Calculated properties

r2SCAN gives InAlP2 (P-4m2) with Zn on 12.5% of the In sites (1.4×10²¹ cm⁻³) (ordered alloy, periodic array of neutral dopants, at the undoped r2SCAN lattice, no spin-orbit coupling) (remark: the same calculation in HSE06 missed its lab check) a hole optical effective mass along c from the rigid bands of the pristine host at equal carrier density of 0.723 m_0 and a m_opt,⊥c of the pristine host under rigid-band hole doping to the same carrier concentration of 0.680 m_0.